Simulation summary

| crystal | space group | case | method | remark | result |
|---|---|---|---|---|---|
| Cu2AgC3N3S3 | No. 8 | - | HSE03 | - | bulk modulus B_0 35 GPa |
| Ba4AsSbBr2 | No. 10 | - | DFT-r2SCAN | doubtful | ε_∞ (isotropic average) 5.550; direction-averaged n(0) 2.356 |
| La2PdCuGe2 | No. 187 | - | DFT-PBEsol | - | C33 98.84 GPa; C44 38.84 GPa; Drude plasma energy ħω_p averaged over directions 2.907 eV; basal-plane Drude plasma energy ħω_p 3.471 eV; Drude plasma frequency for light polarized along c 1.120 eV; orientation-averaged ρλ product 23.51 10⁻¹⁶ Ω m² |
| MgNi3S4 | No. 215 | cell parameters taken from MnNi3S4 | PBEsol+DMFT | - | max. long-lived d moment (PM state) 0.203 μ_B; maximum short-time (τ = 0) d-shell moment 1.102 μ_B; mass enhancement m*/m 1.493 |
| Ag2Cd2I3Cl3 | No. 8 | - | DFT-PBEsol | doubtful | ε_∞ (isotropic average) 4.933; direction-averaged n(0) 2.221 |
| NaBeAs | P-6m2 | - | DFT-PBEsol | doubtful | ε_∞ (isotropic average) 7.767; c-axis component of the lattice thermal conductivity tensor at 300 K 2.507 W/mK; direction-averaged n(0) 2.787 |
| NbWRhAl | No. 99 | - | OFR2 | - | density of states within about 0.2 eV of the Fermi energy 0.768 states/eV per atom; mean Fermi velocity ⟨v_F⟩ 3.107 10⁵ m/s |
| CaRu2S4O2 | No. 5 | - | DFT-PBEsol | - | softest optical mode frequency at q = 0 (negative if unstable) 33.18 cm-1 |